| compound | system | method | remark | harm. freq. [cm-1] |
|---|---|---|---|---|
| amorphous SiO2 with 4.1 OH per nm² | band of the Si-O stretch of OH bonded to Si (mixed with the bend of OH bonded to Si; motion of the slab's own bonds; the higher in wavenumber of 2 such; one mode per cell) at the reacting site before the step O-H* + SiMe3(NEt2) → O-SiMe2(NEt2)* + CH4, 1.5 nm² cell | r2SCAN+rVV10 | such values missed their lab check in r2SCAN+rVV10; one small patch, and a learned potential made the glass | 1063 |